Simulation summary

compound & symmetry & system & functional & remark & result \\
\hline
gas-phase dissociative ionization e⁻ + Nb(O)Et3 → Nb(O)Et2 + C2H5⁺ + 2 e⁻ & - & - & r²SCAN-D4//ωB97X-D3(BJ) & not checked against measurements & thermodynamic threshold energy at 0 K 10.78 eV \\
ordered Hf₀.₅Zr₀.₅O₂ & Pc & Y incorporated on the Zr sublattice (Y(Zr)), polar orthorhombic phase, Hf and Zr in alternate (001) planes, charge 0, spin 1/2, about C1 symmetry, nucleus: Zr with 7 O at 1.98 to 2.27 Å, 3.12 Å from the atom with the most spin & HSE06 & a lower, rearranged state exists; the isotropic part lacks core polarization & ⁹¹Zr anisotropic hyperfine coupling constant b (A∥ = a + 2b) -0.27 MHz \\
amorphous InGaZnO₄ surface with OH at an areal density of 6.9 nm⁻² & - & N atom (in C8H19N2OW; bonded to C and W, and to Ga of the surface) of the adsorbed product of the step O-W(NtBu)2(NMe2)* + H2O → O-W(NtBu)2(OH)* + HNMe2 (earlier: W(NtBu)2(NMe2)2 binds at O-H and loses NMe2 as HNMe2), coverage 0.86 per nm² & r²SCAN ΔSCF on r²SCAN+rVV10 geometries & its lab check passed, but had no case like this; one small patch, and a learned potential made the glass; the surface is metastable, as it has a lower form; the product may have lower forms & N 1s core-level binding energy (CLBE, from the surface's pre-adsorption vacuum level, aligned to one measured peak) 402.10 eV \\
4H-SiC & - & F–Cl complex (Fᵢ–Cl(C)), 4H polytype, charge -1, spin 1/2, on the hexagonal site of C, about C1 symmetry, nucleus: Cl with 3 Si at 2.03 to 2.53 Å and 1 F at 2.20 Å, part of the defect, 2.53 Å from the atom with the most spin & DD-PBE0 on HSE06 geometries & the isotropic part lacks core polarization & ³⁵Cl isotropic HFCC 20.7 MHz; anisotropic HFCC b for ³⁵Cl (A∥ = a_iso + 2b) 2.46 MHz \\
hydroxylated monoclinic HfO2(-111), with 2.3 terminal OH and 2.3 bridging OH per nm² & - & reaction O-H* + InCp → O-In* + CpH (first ligand exchange), 1.31 nm² cell & rev-vdW-DF2//r²SCAN+rVV10 & r2SCAN+rVV10 missed its lab check on barriers; other bonds change too & E_a (from the adsorbed state) 0.70 eV; TS energy relative to isolated reactants -0.01 eV; backward activation energy from the adsorbed product complex 0.49 eV; maximum rise in energy from any state to a later one on the full reaction and desorption profile 0.71 eV \\
diamond cubic Si & Fd3̄m & Si self-interstitial (Siᵢ), net spin 1 μB at charge +1 and 0 μB at charge 0, in a metastable form at charge +1 & HSE06 & one charge is never the lowest (negative U); one vibration describes it poorly; such barriers missed their lab check, and real ones can be far lower & Marcus barrier for conduction-band electron capture by the +1 charge state 0.11 eV; ΔE_b for h⁺ capture (Marcus), initial charge state 0 0.00 eV \\
NiCp(NO) adsorbed on Al/Ni-terminated NiAl(110) precovered with 10.7 H per nm² & - & 0.94 nm² cell & rev-vdW-DF2 & the layer rearranges into a higher form than its reference, and a lower one may exist & shortest Ni–Al bond length between adsorbate and surface 2.50 Å; shortest adsorbate-surface Ni-Ni bond length 2.54 Å; shortest N–Al bond length between adsorbate and surface 1.86 Å; shortest N–Ni bond length between adsorbate and surface 1.90 Å; shortest O–Al bond length between adsorbate and surface 1.84 Å; max. Ni-C bond length (adsorbate) 2.16 Å \\
amorphous oxide of Ga and Zn in the atomic ratio 1:2 & - & Zn atom (bonded to 3 O; to 4 O without the defect; 1.85 Å from the defect) at an O vacancy with one H 3.9 Å away (charge -1; as H on metal; the missing O was bonded to 1 Ga and 3 Zn; the metals nearest to the vacant site are Zn at 1.5 Å, Zn at 1.6 Å, Zn at 1.8 Å, Zn at 2.0 Å and Zn at 3.3 Å) & HSE06 on r²SCAN geometries & such values missed their lab check; a learned potential made the glass; metals trap two of the electrons, and in HSE06 such forms are almost never as stable as charge +1; the sign means little, as η is near 1 & QCC C_Q for Zn-67 -20.8 MHz \\
bare (111)-oriented silver surface & - & ordered monolayer of the phosphonic acid C10H6F17O3P (R-PO(OH)2 → RPO3* + H2, R = 1H,1H,2H,2H-perfluorodecyl), 2.78 molecules per nm², 1 per cell & rev-vdW-DF2 & not checked against measurements & per-molecule reaction energy ΔE_r (from the uncoated surface and gaseous reactant, ΔE_r < 0 favorable) -0.52 eV; area-normalised energy of reaction between the uncoated substrate and the vapour (negative when exothermic) -1.4 eV/nm²; surface work function prior to functionalisation 4.77 eV \\
In-Ga-Zn oxide (amorphous, 4:2:3 metal atomic ratio) & - & O atom (bonded to 1 In and 2 Ga; 2.84 Å from the defect) at an O vacancy holding one H (charge -1; as H on metal; the missing O was bonded to 1 In, 1 Ga and 2 Zn; nearest metals Ga at 1.7 Å, Zn at 1.9 Å, Zn at 1.9 Å, In at 2.6 Å and Ga at 3.2 Å) & LAK on r²SCAN geometries & such values missed their lab check; a learned potential made the glass; metals trap two of the electrons, and in HSE06 such forms are almost never as stable as charge +1 & C_Q(¹⁷O) 4.92 MHz \\
monoclinic Ga₂O₃ & - & vacancy–Be complex (Va(O)–Be(Ga)), charge 0, spin 1/2, on the Ga site with 4 O at a mean 1.84 Å and the O site with 3 Ga at a mean 1.91 Å, about Cs symmetry, nucleus: Ga with 4 O at 1.83 to 1.88 Å, 3.42 Å from the atom with the most spin & r²SCAN on HSE06 geometries & this charge is never the stable one; the isotropic part lacks core polarization; in a test radical the isotropic part was over 25% off the all-electron value & Fermi contact term for ⁶⁹Ga 163 MHz; axial hyperfine coupling constant b of ⁶⁹Ga (with A∥ = a + 2b) 4.24 MHz \\
Mn migration along the hcp Ru (112̄1)[11̄00] symmetric tilt GB & - & - & RPBE & the same calculation in r2SCAN missed its lab check & energy of substitutional Mn relative to the lowest-energy Mn configuration there 0.00 eV; substitutional manganese–ruthenium vacancy pair energy relative to the most stable manganese state there 1.74 eV \\
ZrSi₂ & Cmcm & Ti dissolved, rich limits set by the pure elements or spontaneous vacancies, ignoring other compounds & r2SCAN & not checked against measurements & activation energy for interstitial diffusion at equilibrium under Zr-rich conditions, referenced to the most stable site 3.76 eV; activation energy for interstitial diffusion at equilibrium under Si-rich conditions, referenced to the most stable site 4.86 eV \\
rutile TiO₂ & - & Os incorporated on the Ti sublattice (Os(Ti)), net spin 1 μB at charge -1 and 0 μB at charge -2 & HSE06 & the spin is unsure; depends on the cell's size & double acceptor level (2-/-) above E_v 3.04 eV; double acceptor level (2-/-) below E_c 0.38 eV \\
amorphous oxide of Ga and Zn in the atomic ratio 5:1 & - & O atom (neighbours Ga at 1.86 Å (which has 4 O), Ga at 1.89 Å (3 O), Ga at 2.15 Å (5 O); 3.18 Å from the defect) at an O vacancy holding one H (charge -1; as H on metal; the missing O was bonded to 3 Ga and 1 Zn; nearest metals Ga at 1.6 Å, Ga at 1.7 Å, Ga at 2.3 Å, Zn at 2.6 Å and Ga at 3.4 Å) & LAK ΔSCF on r²SCAN geometries & not checked against measurements; a learned potential made the glass; metals trap two of the electrons; without the cell's charged background, about 0.2 eV higher per unit of positive charge & O 1s chemical shift in binding energy, referenced to the average of all O sites in the defect-free film -0.91 eV \\
a 4-atom Ti cluster on bare tetragonal W2N(001), of the β-Mo2N type & - & lowest form found, unreacted with the surface & RPBE & the same calculation in r2SCAN+rVV10 missed its lab check; the intact adatom is only metastable; rests on an intact structure that is metastable against reacting with the surface; the surface is metastable, as it has a lower form & energy gain per atom on clustering of isolated adatoms (positive if clustering is favourable) 0.48 eV; adatom detachment energy (one atom, final state an isolated adatom) 1.31 eV \\
otherwise bare AlN(0001̄) with a 2x2 array of Al adatoms & - & reaction AlCl3(g) → AlCl2* + Cl* (dissociative adsorption; AlCl2 goes to the N rest atom and Cl to the Al adatom) at an adatom and the nearest rest atom (bare Al and bare N), 1.00 nm² cell & r²SCAN+rVV10 & charges from the smooth valence density & atoms-in-molecules (Bader) charge on the reacting nitrogen in the activated complex -2.40 e; atoms-in-molecules (Bader) charge on the reacting chlorine in the activated complex -0.83 e \\
low-cristobalite SiO₂(101) carrying 4.9 single (Q³) SiOH groups per 100 Å² & - & reaction O-H* + Ge(OMe)4 → O-Ge(OMe)3* + MeOH (first ligand exchange), 1.63 nm² cell & HSE06-D3(BJ)//r²SCAN+rVV10 & not checked against measurements & E_ads before reaction (negative = bound) -1.20 eV; final-state energy with the by-product desorbed, referenced to the isolated reactants -0.84 eV; energy of the separated products relative to the separated reactants for the best site identified -0.92 eV; relative energy of the adsorbed product state before desorption (separated reactants = 0) -1.41 eV; desorption energy of the gaseous byproduct 0.57 eV \\
MgO & Fm3̄m & Hf incorporated on the Mg sublattice (Hf(Mg)), charge +1, 1 unpaired electron & HSE06 & - & on-site force constant of Hf along the softest direction 24.1 eV/Å²; intermediate principal value of the onsite force-constant tensor Φ_ii of the hafnium atom 25.8 eV/Å²; on-site IFC of Hf (stiffest axis) 25.8 eV/Å² \\
a shorted capacitor of polar (Pca21) Hf0.5Zr0.5O2 (111) between Ru(0001) electrodes & - & 6 cation planes thick, ordered alloy, hcp Ru strained to fit the film, abrupt single-domain model, polarization counted from cubic fluorite, with Hf in place of all the outermost cations at its top interface, polarized away from the top interface & r²SCAN+rVV10 & not checked against measurements & out-of-plane electric field E_film (negative if opposed to the polarization P) 1.9 MV/cm \\
wurtzite GaN & P6₃mc & Be–Zn complex (Beᵢ–Zn(Ga)), charge +1, atom: Be with 3 N at 1.65 to 1.75 Å, 1 Zn at 2.23 Å and 4 Ga at 2.27 to 2.61 Å, part of the defect & HSE06 ΔSCF on r²SCAN geometries & such values missed their lab check, which had only other elements & Be 1s binding energy minus that of beryllium substituting for gallium in charge state -1 2.26 eV \\
GaN (P63mc) with Ti on 6.25% of the Ga sites (2.7×10²¹ cm⁻³) & - & periodic array of neutral dopants, at the undoped r2SCAN lattice, site symmetry m, no spin-orbit coupling & LAK on r²SCAN geometries & not checked against measurements; another form is close in energy, and other methods may prefer it; dopant states pin the Fermi level, so the carrier count is an estimate & titanium character of the conduction band edge 0.8 %; CBM exchange splitting ΔE_ex (minority − majority) 0.019 eV \\
second intermediate in the aqueous cleavage of the Si-O bond of Si(OH)₂F-OSi(OH)₃ (a cluster model of SiO₂) by water & - & 2 further explicit waters, in pure water, associative path; at this point: adduct & B3LYP-D4/C-PCM & - & Si–O_LG distance (LG: leaving group) 1.723 Å \\
monoclinic ZrO₂ & - & F–Al complex (F(O)–Al(Zr)), charge +1, spin 1/2, on the O site with 3 Zr at a mean 2.09 Å, about C1 symmetry, nucleus: Al with 5 O at 1.85 to 1.98 Å, part of the defect, 2.93 Å from the atom with the most spin & HSE06 & a lower, rearranged state exists & ²⁷Al quadrupolar coupling constant 10.2 MHz; quadrupolar asymmetry parameter η_Q 0.10; Voronoi spin population of the atom -0.004 electrons; atomic s spin population ρ_s (PAW sphere) -0.001 electrons; PAW-sphere p spin population of the atom -0.001 electrons; N_d↑ − N_d↓ in the atom's PAW sphere -0.001 electrons \\
WO₃ & P2₁/c & Cd incorporated on the W sublattice (Cd(W)) & r2SCAN & - & nearest-neighbor Cd-O distance (charge state +4) 2.05 Å; distance of the Cd atom from the lattice site, charge +4 0.20 Å; nearest-neighbor Cd-O distance (charge state +3) 2.11 Å; distance of the Cd atom from the lattice site, charge +3 0.27 Å; nearest-neighbor Cd-O distance (charge state +2) 2.13 Å; distance of the Cd atom from the lattice site, charge +2 0.32 Å \\
Fe monomer on Au(100) & - & - & RPBE & the same calculation in r2SCAN+rVV10 missed its lab check on metal adatoms & E_ads (vs. isolated atom, negative = bound) -3.065 eV \\
In-Ga-Zn oxide (amorphous, 2:3:1 metal atomic ratio) & - & Zn atom (bonded to 3 O; to 4 O without the defect; 1.77 Å from the defect) at an O vacancy (charge 0; the missing O was bonded to 2 Ga and 1 Zn; nearest metals Ga at 1.5 Å, Zn at 1.8 Å, In at 2.5 Å, Ga at 3.0 Å and Zn at 3.2 Å) & r2SCAN & not checked against measurements; a learned potential made the glass; with the core hole its sign may differ & initial-state chemical shift of the Zn 1s binding energy from its mean in the defect-free film 0.35 eV; initial-state ΔBE(Zn 1s) vs. the same atom without the defect 0.34 eV \\
bilayer of α-In2Se3-type Ga2Te3 (fourfold side down) in AbBcA AbBcA stacking & - & sites lettered from the bottom, anions in capitals & rev-vdW-DF2 & not checked against measurements; rough, as the gap is nearly or fully closed; a layer's own planes slip at some shifts, so it may keep its form only by symmetry & potential step ΔV (upper minus lower vacuum) -839.0 mV \\
(Bi, Sc) co-substituted perovskite BaTiO₃ (2 Bi on Ba sites and 2 Sc on Ti sites per 8 formula units) & - & one quasi-random cell, stress-free, space group Cm, pseudocubic axes a ≤ b ≤ c, single domain at 0 K and fixed strain & PBEsol & the same calculation in r2SCAN+rVV10 missed its lab check; the field probably drives it into or near another form; the cell is polar, so this may be a frozen ferroelectric's response & effective dielectric constant along the b axis over a ±1 MV/cm field range 107; induced polarisation along the b axis at 1 MV/cm, in the stiffer sense 5.39 μC/cm2; charged energy density for a b-axis field of 1 MV/cm with the dielectrically stiffer polarity 2.60 J/cm³; P_ind along b at 1 MV/cm (softer field polarity) 13.46 μC/cm2; energy-storage density W at E = 1 MV/cm (E ∥ b, softer polarity) 6.43 J/cm³ \\
In-Ga-Zn oxide (amorphous, 3:1:1 metal atomic ratio) & - & In atom (bonded to 5 O; 3.35 Å from the defect) at interstitial H (charge -1; as H on metal; nearest metals Zn at 1.6 Å, Ga at 1.8 Å, In at 3.1 Å, In at 3.3 Å and In at 3.3 Å) & HSE06 on r²SCAN geometries & such values missed their lab check, which had only other elements; a learned potential made the glass; usually not the lowest form at this charge & quadrupole coupling constant C_Q of ¹¹⁵In 238 MHz \\
polar Pca2₁ phase of HfO₂ with 3.12 cat.% Sc and 3.12 cat.% P & - & stress-free, one quasi-random Hf30ScPO64 cell, uniform polarization reversal with the polar and spacer layers swapping roles & r2SCAN & the same calculation in r2SCAN+rVV10 missed its lab check; another path to the same state is lower; real films switch at far lower fields & intrinsic coercive field for forward switching, from the steepest slope of the energy path 15.4 MV/cm; intrinsic coercive field from max. dE/dP along the path, backward switching 18.2 MV/cm \\
stibnite Sb₂S₃ & Pnma & P incorporated on the Sb sublattice (P(Sb)), on the 4c site with 6 S neighbours at a mean 2.84 Å & DD-RSH-CAM & a lower state may be missing & transition level (0/2+) above E_v 0.50 eV; transition level (0/2+) below E_c 1.31 eV \\